First-principles data

1. Ge3Sn3N8 (R3): DFT (PBEsol) ΔEf 0.11 eV per atom